Calculations on the reaction Mg(C5H5)2(g) + NH2* → NH(MgC5H5)* + C5H6(g) (exchange with a surface group; the two bonds swap partners) at a surface In atom on otherwise adsorbate-free InN(10-10) surface (N-H at a neighbouring site, 1.61 nm² periodic surface cell) with rev-vdW-DF2//r²SCAN+rVV10 (remark: not checked against measurements; the surface rearranged as it relaxed) yield a reaction energy (from the separated reactants to the separated products) of -0.38 eV, a reaction energy (from the separated reactants to the adsorbed products, before desorption) of -1.27 eV and a desorption energy of the gaseous product of 0.90 eV.

Calculations on Ge_Si in N2OSi2 (#36) (charge -1, spin 1/2, about C1 symmetry, nucleus: Ge with 1 O at 1.89 Å and 3 N at 1.89 to 1.95 Å, part of the defect and with the most spin) with r²SCAN on HSE06 geometries (remark: this charge is never the stable one) yield a quadrupole coupling eQVzz/h of ⁷³Ge of 28.0 MHz and a net spin on the atom (in its Voronoi cell) of 0.423 electrons.

Calculations on CH3/C54-TiSi2(001), clean surface (undissociated, 0.64 molecules/nm²) with rev-vdW-DF2 (remark: the thin slab distorts; the surface is metastable, as it has a lower form) yield a shortest bond from adsorbate C to surface Si of 1.96 Å.

Calculations on the gas-phase dissociative ionization e⁻ + PdMe2 → PdMe + CH3⁺ + 2 e⁻ with r²SCAN-D4//ωB97X-D3(BJ) (remark: not checked against measurements) yield a thermochemical threshold energy at 0 K of 12.36 eV.

With transition-state theory on optB88-vdW//r²SCAN+rVV10, we obtain for the reaction RuO4 → RuO3* + O* at a full inhibitor layer of pyridine (bound by pyridine → C5H4N* + ½ H2; 4.5 per nm²) on bare TiN(100) (1.78 nm² cell, gas at 10 Pa) (remark: not checked against measurements; from a constrained structure, not a true saddle; its electronic state is in doubt; with estimated vibrations) a log10 of the reaction probability per collision (250 °C) of 0.0.

With scalar-relativistic r²SCAN, we obtain for a free pair of neutral sodium and lead atoms (lowest-energy electronic solution found) a highest occupied orbital energy (0.6 Å apart) of -5.17 eV, a highest occupied orbital energy (0.7 Å apart) of -4.93 eV, a highest occupied orbital energy (0.8 Å apart) of -5.18 eV, a highest occupied orbital energy (0.9 Å apart) of -5.31 eV, a highest occupied orbital energy (1 Å apart) of -4.58 eV and a highest occupied orbital energy (1.1 Å apart) of -4.29 eV.

With r²SCAN, we obtain for the Σ13 (510)[001] symmetric tilt grain boundary in C11b WSi2 a shortest Si-Si distance of 2.43 Å, a shortest Si-W distance of 2.44 Å and a shortest W-W distance of 3.02 Å.

Calculations on Ta_Si in β-N4Si3 (spin state with total moment 1 μB for defect charge -2 and 0 μB for defect charge -3) with HISS (remark: such values missed their lab check) yield a relaxation energy (charge -2, from the geometry of charge -3) of 1.82 eV and a relaxation energy (charge -3, from the geometry of charge -2) of 1.39 eV.

Calculations on the reaction Si-C + HBr → Si-Br + H-C of one molecule with one Si-C bond in hydrogenated amorphous silicon carbon nitride (SiCN:H) with 39 at.% H (model composition Si36N22C28H54) (at one 1.87 Å bond picked for a low product, with the attacked Si bonded to 1 H, 1 N and 2 C, and the leaving C to 4 Si at angles of 104°, 108° and 129° to the bond) with r²SCAN on r²SCAN+rVV10 geometries (remark: not checked against measurements; the glass is a bond-switching model) yield an energy of the molecule beside the bond before it reacts (relative to the free gas and the empty glass) of -0.18 eV.

Calculations on a Ni atom (bonded to 4 C) of gaseous tetracarbonylnickel (Ni(CO)4) (isolated molecule) with r²SCAN ΔSCF on r²SCAN+rVV10 geometries (remark: its lab check passed, but lacked some of these elements; its calibration, in a metal, may not carry over; less sure for a transition metal in a compound) yield a core-level Ni 2p3/2 binding energy (from the vacuum level, calibrated to one measured line) of 861.82 eV.

Calculations on Cr_Ti in rock-salt CTi with PBEsol (remark: it may have changed its form; not checked against measurements) yield a change in formation energy at +2% biaxial strain in the (001) plane of 186 meV.

Calculations on the gas-phase dissociation IrCp(C2Me2)(CO) → IrCp(C2Me2) + CO (C2Me2: 2-butyne) with PBE0-D3(BJ)//ωB97X-D3(BJ) (remark: not checked against measurements) yield a bond dissociation energy at 0 K of 1.28 eV.

With CCSD(T)//ωB97X-D3(BJ), we obtain for B(SH)2 → B(SH) + SH (gas phase) (remark: not checked against measurements) a bond dissociation energy at 0 K of 3.28 eV.

Calculations on the reaction MoCl5 → MoCl4* + Cl* at a full inhibitor layer of butylsilane (bound by SiH3(nBu) + H* → SiC4H11* + H2; 2.7 per nm²) on amorphous Al2O3 surface with an OH density of 7.2 nm⁻² (supercell area of 1.11 nm²) with optB88-vdW//r²SCAN+rVV10 (remark: not checked against measurements; an unconfirmed saddle; one patch of a glass that a learned potential made; the slab has a lower form) yield a transition-state energy (relative to the separated reactants) of -0.20 eV, an activation barrier (from the adsorbed state) of 0.95 eV and a shift of the transition-state energy by the inhibitor (inhibited less uninhibited surface, each at its best site) of 1.38 eV.

With HSE06 on r²SCAN+rVV10 geometries, we obtain for polar orthorhombic ZrO2 (space group 29) with a cation-site Ce fraction of 6.25% (film orientation (001), -2% biaxial strain, Zr30Ce2O64 simulation cell, one quasi-random structure) (remark: not checked against measurements) a theoretical band gap (counting any defect levels) of 4.1 eV.

Calculations on a nearest-neighbor Al_Si–F_i pair in α-quartz O2Si (charge -1, spin 1/2, about C1 symmetry, nucleus: Si with 4 O at 1.59 to 1.62 Å, 3.14 Å from the atom with the most spin) with HSE06 (remark: the isotropic part lacks core polarization) yield an isotropic ²⁹Si hyperfine coupling a of 0.48 MHz and an axial ²⁹Si hyperfine coupling b (A∥ = a + 2b) of -0.48 MHz.

Calculations on gaseous ZrHF⁻ (doublet, anion of: fluorohydridozirconium) with ωB97X-D3(BJ) yield a Zr-H distance of 1.928 Å, a Zr-F distance of 1.950 Å and a F-Zr-H angle of 127 degrees.

Calculations on interstitial Mo in amorphous SiO2 (charge state 0, averaged over cells) with r²SCAN (remark: not checked against measurements; a learned potential made the glass; an electronic state is unsure; charge or spin leaves the guest in some cells) yield a barrier to migrate 10 Å from its lowest site of 2.22 eV.

With rev-vdW-DF2, we obtain for the reaction Ir(CO)* → Ir* + CO* on Ir(111) precovered with 5.8 CO per nm² (A = 1.03 nm²) a Ir-C distance in the transition state (breaking bond) of 2.52 Å, a magnitude of the transition state's imaginary frequency (rigid slab) of 127 cm-1, a net Bader charge on the adsorbate in the transition state of -0.18 e and a zero-point correction to the forward barrier of -0.02 eV.

With PBE0-D3(BJ) on r²SCAN+rVV10 geometries, we obtain for the reaction B-N + H2O → B-OH + H-N of one molecule with one B-N bond in amorphous SiBCN with 8% H (modelled as Si28B24N54C8H10) (at one 1.45 Å bond picked for a low transition state, with the attacked B bonded to 3 N, and the leaving N to 1 H and 2 B at angles of 104° and 118° to the bond) (remark: the glass is a bond-switching model; this glass's gap and easiest reactions may be those of defects; the attacked bond doesn't fully break) a theoretical gap of the cell at Γ (at the transition state) of 4.09 eV and a theoretical gap of the cell at Γ (in the product) of 4.17 eV.

With r²SCAN, we obtain for an In atom (neighbours O at 2.10, 2.12, 2.15, 2.23, 2.30 and 2.32 Å; nearest metal In at 2.96 Å; 5.15 Å from the defect) at an O vacancy (charge +1; the missing O was bonded to 1 In, 1 Ga and 2 Zn; nearest metals Ga at 1.9 Å, Zn at 2.2 Å, Zn at 2.3 Å, In at 2.4 Å and Zn at 3.3 Å) in amorphous InGaZnO4 (remark: not checked against measurements; a learned potential made the glass; it may ionize in a larger cell; this method's Ga and In couplings were 30 to 70% too small in two measured radicals; the isotropic part lacks core polarization; this form is never the stable one in HSE06) an isotropic ¹¹⁵In hyperfine coupling of 126 MHz, a principal ¹¹⁵In hyperfine value (smallest in size) of 124 MHz, a principal ¹¹⁵In hyperfine value (middle in size) of 124 MHz and a principal ¹¹⁵In hyperfine value (largest in size) of 131 MHz.

With r²SCAN+rVV10, we obtain for Cr on free-standing graphene with a quadruple vacancy formed by removing one C and its three nearest neighbours (at the site where it adsorbs) (remark: the spin state depends on the k-mesh) a Hirshfeld moment of Cr of 3.44 μB and a net spin moment of 2 μB.

Calculations on interstitial Co in amorphous GeSe2 (charge state 0, averaged over cells) with DD-PBE0 on r²SCAN geometries (remark: not checked against measurements; a learned potential made the glass; charge or spin leaves the guest in some cells; the guest binds to a flaw of the glass in some cells; an electronic state is unsure) yield a barrier to migrate 10 Å from its lowest site of 1.68 eV.

With binary-encounter-Bethe (BEB) theory on Hartree-Fock orbitals with an ωB97M-V threshold, we obtain for gaseous Sn(CH2SiMe3)Cl3 (name: trichloro(trimethylsilylmethyl)tin) (remark: not checked against measurements) a total electron-impact ionization cross section at 12 eV of 0.211 Å², a total electron-impact ionization cross section at 15 eV of 2.45 Å², a total electron-impact ionization cross section at 20 eV of 8.78 Å², a total electron-impact ionization cross section at 30 eV of 17.6 Å², a total electron-impact ionization cross section at 50 eV of 24.7 Å² and a total electron-impact ionization cross section at 70 eV of 25.9 Å².

Calculations on isolated Cr atom on substrate-free 1H-MoS2 single layer with a same-side S vacancy pair on nearest-neighbour sites of the upper face with rev-vdW-DF2 on r²SCAN+rVV10 geometries (remark: not checked against measurements; assumes that the spin changes freely) yield a barrier to pass through the sheet from where it lands (from above) of 2.46 eV and a barrier to pass through the sheet from where it lands (from below) of 1.52 eV.

With ωB97M-V without VV10//ωB97X-D3(BJ), we obtain for gaseous BH3(SMe2) (name: (dimethyl sulfide)trihydridoboron) (remark: not checked against measurements) a mean static electronic polarizability of 10.0 Å³.

With HSE06 on r²SCAN geometries, we obtain for an O atom (bonded to 3 In at 2.05 to 2.20 Å) in amorphous In-Ga-Zn-O (In:Ga:Zn = 2:1:1) (melt-quench model no. 1, without defects) (remark: such values missed their lab check; a learned potential made the glass; the sign means little, as η is near 1) a quadrupole coupling C_Q of ¹⁷O of -4.18 MHz.

With ωB97X-D3(BJ), we obtain for gaseous Ru(CO)3(NMe3) (name: tricarbonyl(trimethylamine)ruthenium) a zero-point energy of 4.071 eV.

Calculations on gaseous MoCl3(OiPr)⁺ (doublet, cation of: trichloro(isopropoxo)molybdenum) with ωB97X-D3(BJ) yield a zero-point energy of 2.804 eV.

With harmonic transition-state theory on r²SCAN+rVV10//rev-vdW-DF2, we obtain for the reaction CH2C* → CHC* + H* on Mo(111) (remark: the same calculation in rev-vdW-DF2 missed its lab check on barriers) a log10 of the forward rate constant in s⁻¹ (200 °C) of 12.0, a log10 of the forward rate constant in s⁻¹ (300 °C) of 12.2, a log10 of the forward rate constant in s⁻¹ (400 °C) of 12.3 and a log10 of the backward rate constant in s⁻¹ (300 °C, per site at unit coverages) of 3.7.

With r²SCAN + Boltzmann transport with electron-phonon scattering, we obtain for L12 LaPb3 (#221) (remark: this method missed its lab check) a phonon-limited resistivity at 295 K of 23.9 μΩ cm and an electron mean free path at 295 K, as ρλ over the phonon-limited resistivity of 4.44 nm.

With transition-state theory on rev-vdW-DF2//r²SCAN+rVV10 (no better than guessing on published processes), we obtain for the initial uptake of HfCl4 after the inhibitor (dimethylamino)trimethylsilane (100 Pa; a layer with a one-molecule gap in each cell wherever it stays) on bare Cu(100) versus amorphous SiO2 with 4.1 OH per nm² (precursor at 10 Pa) (remark: this method missed its lab check on sticking probabilities; first steps on ideal surfaces, not a film's selectivity; one patch of a glass that a learned potential made; the limits are for a further step that takes 1 s or no time; the slab has a lower form; this approach missed its lab check on selectivity; uptake on Cu(100) is rough; uptake on SiO2 may be too high) a lower limit of log10 of the uptake rate on Cu(100) over that on SiO2 (150 °C) of -3.4, a lower limit of log10 of the uptake rate on Cu(100) over that on SiO2 (250 °C) of -5.0, a upper limit of log10 of the uptake rate on Cu(100) over that on SiO2 (150 °C) of 3.1 and a upper limit of log10 of the uptake rate on Cu(100) over that on SiO2 (250 °C) of 3.4.